Calculated properties

When tetragonal SnO2 (P42/mnm) with 4.17% of the Sn atoms replaced by As (1.1×10²¹ cm⁻³) (without spin-orbit coupling, periodic arrangement of neutral dopant atoms, undoped bulk r2SCAN cell dimensions) is calculated with r²SCAN (remark: not checked against measurements), the ΔE_VBM (doped minus undoped, host cores aligned) is 0.004 eV, the unfolded spectral weight of the valence band maximum is 99 %, the As contribution to the valence band maximum is 0.0 %, the energy shift of the bottom of the conduction band on doping, with the cores of the host atoms lined up is -0.329 eV, the Bloch spectral weight of the CB edge is 90 % and the CBM weight on As is 6.5 %.
We ran HSE06 on r²SCAN geometries on Si3Ge (P-4m2) with Bi on 2.08% of the Si sites (7.5×10²⁰ cm⁻³) (ordered alloy, periodic array of neutral dopants, site beside 2 Si and 2 Ge, at the undoped r2SCAN lattice, site symmetry mm2, no spin-orbit coupling) (remark: not checked against measurements; another form is close in energy, and other methods may prefer it) and found that its ΔE_VBM (doped minus undoped, host cores aligned) is -0.025 eV, its unfolded spectral weight of the valence band maximum is 98 %, its Bi contribution to the valence band maximum is 2.8 %, its energy shift of the bottom of the conduction band on doping, with the cores of the host atoms lined up is -0.054 eV, its Bloch spectral weight of the CB edge is 98 % and its CBM weight on Bi is 1.9 %.
We ran TASK on r²SCAN geometries on Ge (Fd-3m) with Tl on 1.56% of the Ge sites (6.8×10²⁰ cm⁻³) (periodic array of neutral dopants, at the undoped r2SCAN lattice, no spin-orbit coupling, conduction band edge taken at L) (remark: not checked against measurements) and found that its ΔE_VBM (doped minus undoped, host cores aligned) is 0.177 eV, its unfolded spectral weight of the valence band maximum is 91 %, its Tl contribution to the valence band maximum is 4.5 %, its energy shift of the bottom of the conduction band on doping, with the cores of the host atoms lined up is 0.055 eV, its Bloch spectral weight of the CB edge is 96 % and its CBM weight on Tl is 0.9 %.
When InP (F-43m) with Ge on 1.56% of the In sites (3.1×10²⁰ cm⁻³) (periodic array of neutral dopants, at the undoped r2SCAN+rVV10 lattice, no spin-orbit coupling) is calculated with LAK on r²SCAN geometries (remark: not checked against measurements; its carriers are neither clearly free nor bound), the ΔE_VBM (doped minus undoped, host cores aligned) is -0.015 eV, the unfolded spectral weight of the valence band maximum is 99 %, the Ge contribution to the valence band maximum is 0.1 % and the exchange splitting of the valence band maximum (minority minus majority spin) is 0.003 eV.
When Si3Ge in the P-4m2 structure with 4.17% Al occupancy of the Si sublattice (1.5×10²¹ cm⁻³) (ordered alloy, periodic array of neutral dopants, site beside 2 Si and 2 Ge, at the undoped r2SCAN lattice, site symmetry mm2, no spin-orbit coupling) is calculated with TASK on r²SCAN geometries (remark: not checked against measurements; another form is close in energy, and other methods may prefer it), the ΔE_VBM (doped minus undoped, host cores aligned) is 0.194 eV, the unfolded spectral weight of the valence band maximum is 94 %, the Al contribution to the valence band maximum is 3.6 %, the energy shift of the bottom of the conduction band on doping, with the cores of the host atoms lined up is 0.102 eV, the Bloch spectral weight of the CB edge is 98 % and the CBM weight on Al is 2.0 %.
When boron-doped silicon (Fd-3m) with a substitutional dopant concentration of 7.7×10²⁰ cm⁻³ (1.56 at.%) (without spin-orbit coupling, periodic arrangement of neutral dopant atoms, undoped bulk r2SCAN cell dimensions) is calculated with TASK on r²SCAN geometries (remark: not checked against measurements), the ΔE_VBM (doped minus undoped, host cores aligned) is 0.093 eV, the unfolded spectral weight of the valence band maximum is 99 %, the B contribution to the valence band maximum is 2.3 %, the energy shift of the bottom of the conduction band on doping, with the cores of the host atoms lined up is 0.076 eV, the Bloch spectral weight of the CB edge is 100 % and the CBM weight on B is 0.6 %.
We ran r²SCAN on Sc-substituted In2O3 (Ia-3, 3.12% of In atoms replaced, dopant density 9.5×10²⁰ cm⁻³) (periodic supercell, dopant charge state q = 0, site next to 6 O, undoped r2SCAN cell parameters, site point group 2, SOC not included) (remark: not checked against measurements; another form is close in energy, and other methods may prefer it) and found that its ΔE_VBM (doped minus undoped, host cores aligned) is -0.002 eV, its unfolded spectral weight of the valence band maximum is 96 %, its Sc contribution to the valence band maximum is 0.1 %, its energy shift of the bottom of the conduction band on doping, with the cores of the host atoms lined up is 0.094 eV, its Bloch spectral weight of the CB edge is 98 % and its CBM weight on Sc is 0.6 %.
When β-Ga2O3 (C2/m) with 5.56% H occupancy of the O sublattice (N_H = 3.2×10²¹ cm⁻³) (charge-neutral periodic doping, site bonded to 3 gallium atoms (1 tetrahedral), cell fixed to the undoped r2SCAN lattice, dopant site symmetry m, no spin-orbit interaction) is calculated with r²SCAN (remark: not checked against measurements; another form is close in energy, and other methods may prefer it; its carriers are neither clearly free nor bound), the ΔE_VBM (doped minus undoped, host cores aligned) is -0.099 eV, the unfolded spectral weight of the valence band maximum is 82 %, the H contribution to the valence band maximum is 0.1 %, the energy shift of the bottom of the conduction band on doping, with the cores of the host atoms lined up is 0.413 eV, the Bloch spectral weight of the CB edge is 89 % and the CBM weight on H is 3.1 %.
When 3C-SiC:As (F-43m, 1.56% of Si sites, [As] = 7.6×10²⁰ cm⁻³) (without spin-orbit coupling, periodic arrangement of neutral dopant atoms, undoped bulk r2SCAN cell dimensions) is calculated with HSE06 on r²SCAN geometries (remark: not checked against measurements), the ΔE_VBM (doped minus undoped, host cores aligned) is -0.024 eV, the unfolded spectral weight of the valence band maximum is 99 %, the As contribution to the valence band maximum is 0.2 %, the energy shift of the bottom of the conduction band on doping, with the cores of the host atoms lined up is -0.061 eV, the Bloch spectral weight of the CB edge is 100 % and the CBM weight on As is 2.0 %.
When 3C-SiC:Ge (F-43m, [Ge] = 3.0×10²¹ cm⁻³, 6.25% of C sites) (without spin-orbit coupling, periodic arrangement of neutral dopant atoms, undoped bulk r2SCAN cell dimensions) is calculated with TASK on r²SCAN geometries (remark: not checked against measurements), the ΔE_VBM (doped minus undoped, host cores aligned) is 0.721 eV, the unfolded spectral weight of the valence band maximum is 56 % and the Ge contribution to the valence band maximum is 24 %.
When β-Ga2O3 (C2/m) with Mo on 2.5% of the Ga sites (9.5×10²⁰ cm⁻³) (periodic array of neutral dopants, site beside 6 O, at the undoped r2SCAN lattice, no spin-orbit coupling) is calculated with TASK on r²SCAN geometries (remark: not checked against measurements), the ΔE_VBM (doped minus undoped, host cores aligned) is -0.020 eV, the unfolded spectral weight of the valence band maximum is 99 %, the Mo contribution to the valence band maximum is 0.1 %, the exchange splitting of the valence band maximum (minority minus majority spin) is 0.008 eV, the energy shift of the bottom of the conduction band on doping, with the cores of the host atoms lined up is 0.077 eV and the Bloch spectral weight of the CB edge is 98 %.
When Zr-doped β-Ga2O3 (C2/m, 2.5% of Ga sites substituted, 9.5×10²⁰ cm⁻³) (neutral dopant in a periodic supercell, site coordinated by 6 O, undoped r2SCAN lattice parameters, without SOC) is calculated with HSE06 on r²SCAN geometries (remark: not checked against measurements), the ΔE_VBM (doped minus undoped, host cores aligned) is -0.039 eV, the unfolded spectral weight of the valence band maximum is 96 %, the Zr contribution to the valence band maximum is 0.0 %, the energy shift of the bottom of the conduction band on doping, with the cores of the host atoms lined up is -0.058 eV, the Bloch spectral weight of the CB edge is 97 % and the CBM weight on Zr is 0.5 %.
When N-site-doped GaN (P63mc, [Se]/([Se]+[N]) = 2.78%, N_Se = 1.2×10²¹ cm⁻³) (without spin-orbit coupling, periodic arrangement of neutral dopant atoms, undoped bulk r2SCAN cell dimensions) is calculated with r²SCAN (remark: not checked against measurements), the ΔE_VBM (doped minus undoped, host cores aligned) is -0.005 eV, the unfolded spectral weight of the valence band maximum is 96 %, the Se contribution to the valence band maximum is 4.1 %, the energy shift of the bottom of the conduction band on doping, with the cores of the host atoms lined up is -0.027 eV, the Bloch spectral weight of the CB edge is 96 % and the CBM weight on Se is 0.8 %.
We ran r²SCAN on Cl-doped β-Ga2O3 (C2/m, 1.11% of O sites substituted, 6.3×10²⁰ cm⁻³) (periodic array of neutral dopants, site beside 3 Ga (1 of them tetrahedral), at the undoped r2SCAN lattice, no spin-orbit coupling) (remark: not checked against measurements) and found that its ΔE_VBM (doped minus undoped, host cores aligned) is -0.005 eV, its unfolded spectral weight of the valence band maximum is 98 %, its Cl contribution to the valence band maximum is 0.6 %, its energy shift of the bottom of the conduction band on doping, with the cores of the host atoms lined up is -0.005 eV, its Bloch spectral weight of the CB edge is 99 % and its CBM weight on Cl is 0.5 %.
We ran HSE06 on r²SCAN geometries on InGaZnO4 (space group R3m) doped with 3.1×10²¹ cm⁻³ Al on 25% of the In sites (crystalline, Ga and Zn in distinct layers, ordered neutral dopants, lattice constants fixed at pristine r2SCAN values, SOC neglected) (remark: not checked against measurements) and found that its ΔE_VBM (doped minus undoped, host cores aligned) is 0.070 eV, its unfolded spectral weight of the valence band maximum is 96 %, its Al contribution to the valence band maximum is 0.0 %, its energy shift of the bottom of the conduction band on doping, with the cores of the host atoms lined up is 0.083 eV, its Bloch spectral weight of the CB edge is 99 % and its CBM weight on Al is 2.9 %.
We ran LAK on r²SCAN geometries on InGaZnO4 (R3m) with Ti on 11.1% of the Ga sites (1.4×10²¹ cm⁻³) (crystal with Ga and Zn in separate layers, periodic array of neutral dopants, at the undoped r2SCAN lattice, no spin-orbit coupling) (remark: not checked against measurements) and found that its ΔE_VBM (doped minus undoped, host cores aligned) is -0.074 eV, its unfolded spectral weight of the valence band maximum is 97 %, its Ti contribution to the valence band maximum is 0.4 %, its energy shift of the bottom of the conduction band on doping, with the cores of the host atoms lined up is 0.081 eV, its Bloch spectral weight of the CB edge is 97 % and its CBM weight on Ti is 0.8 %.
When GaAs (F-43m) with Cd on 3.7% of the Ga sites (8.1×10²⁰ cm⁻³) (periodic array of neutral dopants, at the undoped r2SCAN lattice, no spin-orbit coupling) is calculated with HSE06 on r²SCAN geometries (remark: not checked against measurements), the ΔE_VBM (doped minus undoped, host cores aligned) is 0.180 eV, the unfolded spectral weight of the valence band maximum is 88 %, the Cd contribution to the valence band maximum is 4.3 %, the energy shift of the bottom of the conduction band on doping, with the cores of the host atoms lined up is 0.054 eV, the Bloch spectral weight of the CB edge is 95 % and the CBM weight on Cd is 0.3 %.
When 2H-WS2 (space group P63/mmc) with Ta replacing 2% of the W atoms (3.7×10²⁰ cm⁻³) (layered bulk crystal, periodic neutral dopants, pristine r2SCAN+rVV10 cell, no SOC) is calculated with LAK on r²SCAN+rVV10 geometries (remark: not checked against measurements), the ΔE_VBM (doped minus undoped, host cores aligned) is 0.051 eV, the unfolded spectral weight of the valence band maximum is 97 %, the Ta contribution to the valence band maximum is 2.0 %, the energy shift of the bottom of the conduction band on doping, with the cores of the host atoms lined up is 0.020 eV, the Bloch spectral weight of the CB edge is 98 % and the CBM weight on Ta is 0.4 %.
We ran TASK on r²SCAN geometries on F-43m InAs containing 6.6×10²⁰ cm⁻³ of S_As defects (3.7% of As sites) (ordered doping with neutral centers, lattice parameters constrained to undoped r2SCAN+rVV10 values, excluding spin-orbit coupling) (remark: not checked against measurements) and found that its ΔE_VBM (doped minus undoped, host cores aligned) is -0.075 eV, its unfolded spectral weight of the valence band maximum is 96 %, its S contribution to the valence band maximum is 1.0 %, its energy shift of the bottom of the conduction band on doping, with the cores of the host atoms lined up is -0.132 eV, its Bloch spectral weight of the CB edge is 97 % and its CBM weight on S is 2.3 %.
We ran HSE06 on r²SCAN geometries on InGaZnO4 (space group R3m) doped with 3.1×10²¹ cm⁻³ Sb on 25% of the Ga sites (crystalline, Ga and Zn in distinct layers, ordered neutral dopants, lattice constants fixed at pristine r2SCAN values, SOC neglected) (remark: not checked against measurements) and found that its ΔE_VBM (doped minus undoped, host cores aligned) is 0.040 eV, its unfolded spectral weight of the valence band maximum is 84 % and its Sb contribution to the valence band maximum is 0.3 %.
We ran r²SCAN on F-43m GaAs containing 6.9×10²⁰ cm⁻³ of Si_As defects (3.12% of As sites) (without spin-orbit coupling, periodic arrangement of neutral dopant atoms, undoped bulk r2SCAN cell dimensions) (remark: not checked against measurements) and found that its ΔE_VBM (doped minus undoped, host cores aligned) is 0.098 eV, its unfolded spectral weight of the valence band maximum is 97 %, its Si contribution to the valence band maximum is 3.5 %, its energy shift of the bottom of the conduction band on doping, with the cores of the host atoms lined up is 0.087 eV, its Bloch spectral weight of the CB edge is 94 % and its CBM weight on Si is 0.6 %.
We ran HSE06 on r²SCAN geometries on F-43m GaAs containing 6.9×10²⁰ cm⁻³ of Be_Ga defects (3.12% of Ga sites) (without spin-orbit coupling, periodic arrangement of neutral dopant atoms, undoped bulk r2SCAN cell dimensions) (remark: not checked against measurements) and found that its ΔE_VBM (doped minus undoped, host cores aligned) is 0.069 eV, its unfolded spectral weight of the valence band maximum is 99 %, its Be contribution to the valence band maximum is 0.5 %, its energy shift of the bottom of the conduction band on doping, with the cores of the host atoms lined up is 0.072 eV, its Bloch spectral weight of the CB edge is 98 % and its CBM weight on Be is 0.5 %.
When F-43m SiGe containing 7.3×10²⁰ cm⁻³ of N_Ge defects (3.12% of Ge sites) (alloy with chemical order, periodic uncharged dopants, r2SCAN-optimized lattice of the undoped material, site-symmetry group 3m, spin-orbit effects ignored) is calculated with HSE06 on r²SCAN geometries (remark: not checked against measurements), the ΔE_VBM (doped minus undoped, host cores aligned) is -0.047 eV, the unfolded spectral weight of the valence band maximum is 88 %, the N contribution to the valence band maximum is 1.5 % and the exchange splitting of the valence band maximum (minority minus majority spin) is -0.020 eV.
When F-43m GaAs containing 3.4×10²⁰ cm⁻³ of Se_As defects (1.56% of As sites) (without spin-orbit coupling, periodic arrangement of neutral dopant atoms, undoped bulk r2SCAN cell dimensions) is calculated with r²SCAN (remark: not checked against measurements), the ΔE_VBM (doped minus undoped, host cores aligned) is -0.034 eV, the unfolded spectral weight of the valence band maximum is 99 %, the Se contribution to the valence band maximum is 0.7 %, the energy shift of the bottom of the conduction band on doping, with the cores of the host atoms lined up is -0.063 eV, the Bloch spectral weight of the CB edge is 95 % and the CBM weight on Se is 1.5 %.
We ran LAK on r²SCAN geometries on InGaZnO4 (R3m) with Nb on 25% of the Ga sites (3.1×10²¹ cm⁻³) (crystal with Ga and Zn in separate layers, periodic array of neutral dopants, at the undoped r2SCAN lattice, site symmetry m, no spin-orbit coupling) (remark: not checked against measurements; another form is close in energy, and other methods may prefer it; dopant states pin the Fermi level, so the carrier count is an estimate) and found that its ΔE_VBM (doped minus undoped, host cores aligned) is -0.120 eV, its unfolded spectral weight of the valence band maximum is 95 %, its Nb contribution to the valence band maximum is 0.9 %, its exchange splitting of the valence band maximum (minority minus majority spin) is 0.026 eV, its energy shift of the bottom of the conduction band on doping, with the cores of the host atoms lined up is 0.107 eV and its Bloch spectral weight of the CB edge is 90 %.
We ran r²SCAN on r²SCAN+rVV10 geometries on 2H-WSe2 (space group P63/mmc) doped with 2.0×10²¹ cm⁻³ niobium occupying 12.5% of the tungsten sites (layered bulk crystal, periodic neutral dopants, pristine r2SCAN+rVV10 cell, no SOC) (remark: not checked against measurements) and found that its ΔE_VBM (doped minus undoped, host cores aligned) is 0.174 eV, its unfolded spectral weight of the valence band maximum is 95 %, its Nb contribution to the valence band maximum is 11 %, its energy shift of the bottom of the conduction band on doping, with the cores of the host atoms lined up is 0.088 eV, its Bloch spectral weight of the CB edge is 96 % and its CBM weight on Nb is 3.1 %.
When the F-43m phase of InAs with B-for-In substitution at 6.25% of the In positions (doping level 1.1×10²¹ cm⁻³) (ordered doping with neutral centers, lattice parameters constrained to undoped r2SCAN+rVV10 values, excluding spin-orbit coupling) is calculated with LAK on r²SCAN geometries (remark: not checked against measurements), the ΔE_VBM (doped minus undoped, host cores aligned) is 0.002 eV, the unfolded spectral weight of the valence band maximum is 91 %, the B contribution to the valence band maximum is 0.7 %, the energy shift of the bottom of the conduction band on doping, with the cores of the host atoms lined up is -0.230 eV, the Bloch spectral weight of the CB edge is 93 % and the CBM weight on B is 3.8 %.
We ran LAK on r²SCAN geometries on InAs (F-43m) with C on 6.25% of the As sites (1.1×10²¹ cm⁻³) (periodic array of neutral dopants, at the undoped r2SCAN+rVV10 lattice, no spin-orbit coupling) (remark: not checked against measurements) and found that its ΔE_VBM (doped minus undoped, host cores aligned) is 0.066 eV, its unfolded spectral weight of the valence band maximum is 97 %, its C contribution to the valence band maximum is 4.4 %, its energy shift of the bottom of the conduction band on doping, with the cores of the host atoms lined up is -0.123 eV, its Bloch spectral weight of the CB edge is 96 % and its CBM weight on C is 3.9 %.
We ran LAK on r²SCAN geometries on InGaZnO4 (space group R3m) doped with 3.1×10²¹ cm⁻³ Sc on 25% of the In sites (crystalline, Ga and Zn in distinct layers, ordered neutral dopants, lattice constants fixed at pristine r2SCAN values, SOC neglected) (remark: not checked against measurements) and found that its ΔE_VBM (doped minus undoped, host cores aligned) is 0.002 eV, its unfolded spectral weight of the valence band maximum is 99 %, its Sc contribution to the valence band maximum is 0.1 %, its energy shift of the bottom of the conduction band on doping, with the cores of the host atoms lined up is 0.278 eV, its Bloch spectral weight of the CB edge is 95 % and its CBM weight on Sc is 1.9 %.
When the F-43m phase of GaAs with Ge-for-As substitution at 6.25% of the As positions (doping level 1.4×10²¹ cm⁻³) (without spin-orbit coupling, periodic arrangement of neutral dopant atoms, undoped bulk r2SCAN cell dimensions) is calculated with r²SCAN (remark: not checked against measurements), the ΔE_VBM (doped minus undoped, host cores aligned) is 0.206 eV, the unfolded spectral weight of the valence band maximum is 93 %, the Ge contribution to the valence band maximum is 9.3 %, the energy shift of the bottom of the conduction band on doping, with the cores of the host atoms lined up is 0.155 eV, the Bloch spectral weight of the CB edge is 97 % and the CBM weight on Ge is 2.5 %.
When 2H-MoSe2 (P63/mmc) with V on 12.5% of the Mo sites (2.0×10²¹ cm⁻³) (bulk layered crystal, periodic array of neutral dopants, at the undoped r2SCAN+rVV10 lattice, no spin-orbit coupling) is calculated with TASK on r²SCAN+rVV10 geometries (remark: not checked against measurements), the ΔE_VBM (doped minus undoped, host cores aligned) is 0.227 eV, the unfolded spectral weight of the valence band maximum is 79 %, the V contribution to the valence band maximum is 20 %, the exchange splitting of the valence band maximum (minority minus majority spin) is 0.270 eV, the energy shift of the bottom of the conduction band on doping, with the cores of the host atoms lined up is 0.075 eV and the Bloch spectral weight of the CB edge is 94 %.
We ran HSE06 on r²SCAN geometries on P-4m2 Si3Ge with 6.25% of the Ge atoms replaced by P (7.5×10²⁰ cm⁻³) (chemically ordered alloy, periodic neutral impurities, r2SCAN lattice of the undoped host, spin-orbit coupling neglected) (remark: not checked against measurements) and found that its ΔE_VBM (doped minus undoped, host cores aligned) is -0.064 eV, its unfolded spectral weight of the valence band maximum is 98 %, its P contribution to the valence band maximum is 1.4 %, its energy shift of the bottom of the conduction band on doping, with the cores of the host atoms lined up is -0.106 eV, its Bloch spectral weight of the CB edge is 97 % and its CBM weight on P is 4.4 %.